Task: estimate the r²SCAN+rVV10 result for a polar o-phase (Pca21) ZrO$_{2}$ (101) film with 8 layers of metal ions and vacuum on both sides (c-axis polarization, 2 H$_{2}$O added to each side of the slab, in-plane cell area 37 Å²) (remark: not checked against measurements; it may have no barrier to the lower form; only metastable).
Answer: d_7,8 (cation layers numbered from the P+ surface) 1.727 Å